Compound, Symmetry, Case, Functional, Average nearest-neighbour interatomic distance [Å], Slab thickness between the outermost nuclei [Å], Shortest nearest-neighbor distance [Å]
hexagonal KTl, P63/mmc, "(11-20) surface plane, film thickness 10.7 Å", DFT-r2SCAN, 3.320, 8.886, 2.955
tetragonal Sr2Cu2ZnO2S2, I4/mmm, "(100) surface plane, film thickness 4.0 Å", DFT-HSE06, 2.209, 5.799, 2.002